Calculations on LaPtIn (No. 189) with DFT-PBE yield a ΔE_f of -1.0 eV atom⁻¹.
With rev-vdW-DF2, we obtain for C54 TiGe2 (remark: doubtful: it includes the strain energy of another functional's geometry) a ΔE_f of -0.5 eV atom⁻¹.
Calculations on Ag2As2S3Te3 (No. 8) with DFT-PBEsol yield a ΔE_f of 0.1 eV atom⁻¹.
With DFT-PBE, we obtain for K4BePAs (No. 160) a ΔE_f of -0.4 eV atom⁻¹.
Calculations on ZrTi4N5 (No. 71) with optB88-vdW (remark: doubtful: it includes the strain energy of another functional's geometry) yield a ΔE_f of -1.9 eV atom⁻¹.
With r2SCAN+rVV10, we obtain for TiTaRu2 (No. 123) (remark: doubtful: it includes the strain energy of another functional's geometry) a ΔE_f of -0.6 eV atom⁻¹.
When SrO (Fm-3m) is measured, the formation enthalpy is -592 kJ/mol (298 K). With SevenNet-0+D3(BJ) (machine-learned potential), we obtain for NaCl-type SrO a ΔE_f of -2.9 eV atom⁻¹.
With PET-MAD-S 1.6+D3(BJ) (machine-learned potential), we obtain for Al2CS (No. 160) a ΔE_f of -0.6 eV atom⁻¹.